Computed values

crystal  space group  case  theory  result
BaIn4GeSi2  P4/mmm, No. 123  -  PBEsol  lowest optical phonon at the zone centre (negative if imaginary) 46.04 cm⁻¹
Ga2TeSe  P-3m1, No. 164  external pressure of 4 GPa  rev-vdW-DF2  volume 25.1 Å³/atom